- B2 ScAl [Pm-3m, #221]: r²SCAN+rVV10 ΔE_f -0.48 eV atom⁻¹
- silver indium gallium oxide Ag2InGaO4 [P-3m1, #164]: DFT-r2SCAN ΔE_f -1.28 eV atom⁻¹
- Sc3Pt2In3 intermetallic [P-62m, #189], (10-10)-oriented surface: DFT-r2SCAN surface energy γ 1.31 J m⁻²
- cesium magnesium scandium sulfide CsMgScS3 [Cmcm, #63], temperature: 300: DFT-HSE06 κ_L,c (300 K, BTE, HSE06) 2.46 W/m·K
- lithium indium molybdenum oxide LiInMo2O8 [C2/c, #15]: DFT-r2SCAN bulk modulus B_0 122 GPa
- bismuth scandium oxide BiScO3 [R3c, #161]: DFT-r2SCAN high-frequency dielectric constant 5.44, lowest zone-center optical phonon frequency 76 cm-1, highest Γ-point phonon frequency including LO–TO splitting 668 cm-1
- Mn5Ga intermetallic [Cmmm, #65], (111)-oriented surface: DFT-r2SCAN work function φ 3.81 eV
- Sr2Ga2S5 [Pbca]: DFT-r2SCAN bulk modulus B_0 44 GPa
- calcium tin oxide Ca6SnO8 [Fm-3m, #225]: DFT-HSE06 calculated lowest direct bandgap 4.95 eV, calculated band gap in the presence of spin-orbit coupling 4.94 eV
- Cu3SbS3 [P2_12_12_1, #19]: MPB, on r²SCAN with the gap of HSE06 minimum waveguide pitch (two guides, λ = 1550 nm) 1209 nm
- BaY2O2 [I4/mmm]: DFT-r2SCAN ΔE_f -2.51 eV atom⁻¹
- Ga4SiO8 [C2/m, #12]: DFT-HSE06 ΔE_f -2.12 eV atom⁻¹
- strontium lanthanum iron oxide SrLaFeO4 [I4mm, #107]: DFT-HSE06 net spin moment 0.00 μB per atom
- P2-type NaCoO2: r²SCANh ΔE_f -1.62 eV atom⁻¹
- nickel manganese fluoride NiMnF6 [R-3, #148]: DFT-HSE06 double refraction at 193 nm calculated from HSE06 hybrid-functional bands 0.015, HSE06 refractive index at 193 nm 1.86
- DyZn5 intermetallic [P6/mmm, #191]: DFT-r2SCAN ΔE_f -0.35 eV atom⁻¹